We ran HSE06+D3 on NF₃ (space group P2₁3) and found that its enthalpy of formation is -0.51 eV/atom.

We ran r²SCAN on W₃SiC (space group Cmcm) and found that its enthalpy of formation is 0.04 eV/atom.

When Ta₂MoFe (space group Fm3̄m) is calculated with r²SCAN, the enthalpy of formation is -0.09 eV/atom.

When CoRhAl₆ (space group P6̄m2) is calculated with r²SCAN, the enthalpy of formation is -0.52 eV/atom.

When Y₅Ga₂Pb₁₃ (space group P4/mmm) is calculated with r²SCAN, the enthalpy of formation is -0.38 eV/atom.

We ran r²SCAN+rVV10 on HfCdAl38Sb40 (space group P-42m) and found that its enthalpy of formation is -0.21 eV/atom.

We ran r²SCAN+rVV10 on K3V5O14 (space group P31m) and found that its enthalpy of formation is -2.57 eV/atom.

When In₅Ta₅O₄(CN₂)F₂₀ (space group P4/nmm) is calculated with HSE06, the enthalpy of formation is -2.63 eV/atom.

When SrNi₂Sb₄ (space group I4/mmm) is calculated with r²SCAN, the enthalpy of formation is -0.26 eV/atom.

When InSiPS (space group P6₃mc) is calculated with r²SCAN+rVV10, the enthalpy of formation is -0.34 eV/atom.

We ran r²SCAN on Ti₂NbFe₂NiAs₃ (space group I4̄m2) and found that its enthalpy of formation is -0.66 eV/atom.

We ran GGA-PBEsol on In₈GeO₈ (space group Fm3̄m) and found that its enthalpy of formation is -1.14 eV/atom.

When LiPd2As (space group Fm-3m) is calculated with GGA-PBEsol, the enthalpy of formation is -0.52 eV/atom.

We ran r²SCAN on AuSi (space group Pmma) and found that its enthalpy of formation is 0.04 eV/atom.

When CsIn2SbAs (space group R-3m) is calculated with r²SCAN+rVV10, the enthalpy of formation is -0.40 eV/atom.

We ran r²SCAN on ZrAuAl (space group F-43m) and found that its enthalpy of formation is -0.66 eV/atom.

We ran HSE06 on LaY₃C₂S₂ (space group R3̄m) and found that its enthalpy of formation is -1.35 eV/atom.

When VTc₆C (space group R3̄) is calculated with r²SCAN, the enthalpy of formation is 0.00 eV/atom.

We ran GGA-PBEsol on BaBe5 (space group P6/mmm) and found that its enthalpy of formation is 0.44 eV/atom.

When ordered Cs₂Hg₀.₅Cd₀.₅Sn (space group P1̄) is calculated with r²SCAN+rVV10, the enthalpy of formation is -0.28 eV/atom.

When Pd₆ThO₈ (space group Fm3̄m) is calculated with r²SCAN, the enthalpy of formation is -1.27 eV/atom.

When CdZn2InO4 (space group I-42m) is calculated with r²SCAN, the enthalpy of formation is -1.41 eV/atom.

When Hf₂TeO₆ (space group P2₁/c) is calculated with r²SCAN+D4, the enthalpy of formation is -2.90 eV/atom.

When Zr4O5F (space group P-42m) is calculated with r²SCAN, the enthalpy of formation is -3.21 eV/atom.